Simulation summary

According to TM, a (100) thin film of AgPd₄Sn (~8 Å thick, indexed on the ordered crystal's axes) has a density of states within about 0.2 eV of the Fermi level of 0.484 states/eV per atom.

According to HSE03, PPt₆Y₂(0001) surface (R3̄m) (5.7 Å thick film) (remark: doubtful) has a density of states within about 0.2 eV of the Fermi level of 0.284 states/eV per atom.

According to HISS, Au₃Sr (R3̄m) has a density of states within about 0.2 eV of the Fermi level of 0.267 states/eV per atom and a mean Fermi velocity of 10.30 10⁵ m/s.

At the MVS level, CaCo₂Si₂ (I4/mmm) shows a density of states within about 0.2 eV of the Fermi level of 0.428 states/eV per atom.

At the WC level, the (10-10) surface of Au2Cu3InSn6 (P-3m1) (7.4 Å film) (remark: doubtful) shows a density of states within about 0.2 eV of the Fermi level of 0.386 states/eV per atom.

At the optB88-vdW level, the (110) surface of Hf2Ta2NbC5 (I4/mmm) (9.0 Å film) shows a density of states within about 0.2 eV of the Fermi level of 0.213 states/eV per atom.

According to GGA-PBEsol, NbPSc(001) surface (Pnma) (12.3 Å thick film) has a density of states within about 0.2 eV of the Fermi level of 0.645 states/eV per atom.

At the N12 level, YPt2Ge2 (P4/nmm) shows a density of states within about 0.2 eV of the Fermi level of 0.533 states/eV per atom.